Calculated properties

We ran r²SCAN+rVV10 on r²SCAN geometries on Co_i in amorphous MgAl2O4 (charge state -1, E_F at midgap, averaged over the lowest-energy site of each cell) (remark: not checked against measurements; a learned potential made the glass) and found that its dissolution energy relative to bulk Co is 4.50 eV and its solution energy (atomic Co reference) is -0.39 eV. When a regular near-interface Ge–Ge bond in GeO2/Ge(001) model 2 (0.0 Å into the Ge from interface 1, total charge 0, reaction: Ge-Ge + HF → Ge-F + H-Ge) is calculated with HISS (remark: one path at one site in one model; may include a change elsewhere in the stack; the products have a lower arrangement; not checked against measurements), the energy of the transition state relative to the final state is 1.31 eV and the energy change of the reaction (products minus reactants) is 0.78 eV. We ran hybrid DFT (HSE06) on a nearest-neighbor F_{O}–S_{O} pair in alpha-quartz SiO2 (net magnetization 1 μB (q = 0), 0 μB (q = -1), metastable geometry for q = 0) (remark: it has rearranged away from the named sites; one charge is never the lowest (negative U); one vibration describes it poorly; such barriers missed their lab check, and real ones can be far lower) and found that its classical e⁻ capture barrier (CCD curve crossing, q_initial = 0) is 0.01 eV and its Marcus barrier height for electron trapping at the defect with charge 0 is 0.08 eV. We ran rev-vdW-DF2 on the reaction HfI4(g) + 4 SiH3Cl(g) → HfSi2(s) + 2 SiCl2(g) + 6 H2(g) + 4 I(g) (remark: this method missed its lab check, putting depositions too far uphill) and found that its reaction energy (electronic) is 9.97 eV, its Gibbs free energy change at 200 °C for gaseous reactants and products each at 1 bar is 6.13 eV, its Gibbs free energy change at 300 °C for gaseous reactants and products each at 1 bar is 5.39 eV and its Gibbs free energy change at 400 °C for gaseous reactants and products each at 1 bar is 4.64 eV. When an O atom (neighbours Zn at 1.90 Å (which has 3 O), In at 2.11 Å (5 O), In at 2.14 Å (6 O), In at 2.46 Å (6 O); 2.28 Å from the defect) at an O vacancy (charge +2; the missing O was bonded to 2 In and 1 Zn; nearest metals In at 2.3 Å, Zn at 2.4 Å, In at 2.6 Å, Zn at 2.9 Å and In at 3.1 Å) in amorphous In-Ga-Zn oxide (In:Ga:Zn = 4:1:1) (1 eV broadening, energy scale calibrated to ZnO's measured peak) is calculated with r²SCAN with a full core hole (remark: not checked against measurements; a learned potential made the glass), the O K-edge absorption cross section at the 1st of 3 peaks is 0.91 Mb, the O K-edge absorption cross section at the 2nd of 3 peaks is 0.88 Mb and the σ_peak (O K-edge XAS, peak 3 of 3) is 0.37 Mb. When adsorbed Al(CH3)3 on Mo(321) with preadsorbed I at 5.4 atoms/nm² (cell cross-section 1.11 nm^2) is calculated with optB88-vdW//rev-vdW-DF2 (remark: the same calculation in rev-vdW-DF2 missed its lab check on clean surfaces; the layer rearranges into a higher form than its reference, and a lower one may exist; an adsorbed state may be short-lived), the ΔE_ads (negative for stable adsorption) is -0.47 eV and the adsorption energy relative to that on the clean surface (positive = destabilized) is 1.90 eV. When an N atom (in C2H7N, which has no bond to the surface; bonded to H and 2 C; accepting an H bond from O, donating an H bond to O) of reacted Hf(NMe2)4 (split into C6H19HfN3 (with H from the slab, on Hf and O) and C2H7N (with H from the slab, with no bond to the surface)) on hydroxylated m-HfO2(-111) surface with terminal OH, bridging OH and H2O coverages of 2.3, 2.3 and 2.3 nm⁻² (surface concentration Γ = 0.76 nm⁻²) is calculated with r²SCAN+rVV10 (remark: other products may be lower), the bonded N–H distance is 1.02 angstrom, the bonded N–C distance is 1.46 angstrom, the d(H···A) of the H-bond accepted from O is 1.60 angstrom, the H···O hydrogen-bond length (as donor) is 1.94 angstrom and the height along the surface normal, measured from the adsorbate-free slab's topmost heavy atom is 1.7 angstrom. We ran optB88-vdW//rev-vdW-DF2 on the reaction AlH(CH3)2* → AlH(CH3)* + CH3* on the Al/Sc termination of Al3Sc(111) precovered by I at 5.2 per nm² (cell cross-section 1.16 nm^2) (remark: the same calculation in rev-vdW-DF2 missed its lab check on clean surfaces' barriers; only an estimate, as no saddle converged; it binds differently on the clean surface) and found that its E_TS(covered) − E_TS(clean), both relative to the gas phase is 0.84 eV. We ran PBEsol on r²SCAN geometries on an extra Mo atom in amorphous CaMgSi2O6 (charge +2, Fermi level at mid-gap, mean over cells' lowest sites) (remark: not checked against measurements; a learned potential made the glass; this method may prefer other sites) and found that its dissolution energy relative to bulk Mo is 2.54 eV and its solution energy (atomic Mo reference) is -4.58 eV. When an O atom (bonded to 1 In, 1 Ga and 1 Zn; 3.25 Å from the defect) at an O vacancy (charge 0; the missing O was bonded to 3 In and 1 Zn; nearest metals In at 1.9 Å, Zn at 1.9 Å, In at 2.1 Å, In at 3.2 Å and Zn at 3.5 Å) in In-Ga-Zn oxide (amorphous, 3:2:1 metal atomic ratio) is calculated with DFT (r2SCAN) (remark: such values missed their lab check; a learned potential made the glass; it may ionize in a larger cell), the ¹⁷O quadrupolar coupling constant C_Q is 3.42 MHz and the EFG asymmetry parameter η is 0.74. When the reaction Si3H8* + F* → SiH3SiH2SiH2* + HF* on Si-terminated IrSi(011) (axes b < a < c) precovered with 5.1 F per nm² (1.57 nm² cell) is calculated with harmonic transition-state theory on rev-vdW-DF2 (remark: this method missed its lab check on clean surfaces' barriers; the barrier may be too high, as the path starts above the reactants' lowest state; the layer rearranges into a higher form than its reference, and a lower one may exist; only an estimate, as no saddle converged; further bonds break past the saddle), the log10 k_b (s⁻¹ per site, unit coverages) at 300 °C is -5.2. We ran RPBE on a single Al adatom on clean RuAl(110) (no chemical reaction with the support) (remark: the same calculation in r2SCAN+rVV10 missed its lab check) and found that its −E_ads, relative to the free atom (positive for stable adsorption) is 3.77 eV. When gaseous As(OEt) (name: ethoxoarsenic) is calculated with binary-encounter-Bethe (BEB) theory on G0W0 levels//ωB97X-D3(BJ) (remark: not checked against measurements), the total electron-impact ionization cross section at 70 eV is 11.6 Å², the total electron-impact ionization cross section at 100 eV is 11.2 Å², the total electron-impact ionization cross section at 200 eV is 8.77 Å², the total electron-impact ionization cross section at 500 eV is 5.10 Å² and the total electron-impact ionization cross section at 1000 eV is 3.08 Å². When an ordered monolayer of the carboxylic acid C12H25NO2 (R-COOH → RCOO* + H*, R = 11-aminoundecyl, H* on a surface anion) on bare GaN(10-10) (2.43 molecules per nm², 2 per cell) is calculated with BEEF-vdW on rev-vdW-DF2 geometries (remark: this kind of calculation missed its lab check; such changes were mostly too negative), the vacuum level shift ΔE_vac on coating, excluding band bending is -1.16 eV. When O interstitial in amorphous Ga-Zn-O (Ga:Zn = 5:1) (site mean) is calculated with HSE06 (relaxed in HSE06) (remark: a learned potential made the glass; not checked against measurements; it may sooner change its charge at most sites; a lower hop is often missed), the lowest single-hop barrier (charge 0, the O-O bond passes to another pair of O) is 1.40 eV. We ran transition-state theory on RPBE//r²SCAN+rVV10 on the reaction H(g) + F* → HF(g) (abstraction by a radical) at a surface Si atom at a step's edge on otherwise H-passivated 4H-SiC(000-1) surface with bilayer-high steps (neighbouring Si capped by H, 2.62 nm² simulation cell) (remark: r2SCAN+rVV10 missed its lab check on barriers) and found that its log10 of the reaction rate per free site in s⁻¹ from the gas at 1 Torr and 1100 °C is 1.3, its log10 of the reaction rate per free site in s⁻¹ from the gas at 1 Torr and 1350 °C is 2.1 and its log10 of the reaction rate per free site in s⁻¹ from the gas at 1 Torr and 1600 °C is 2.6.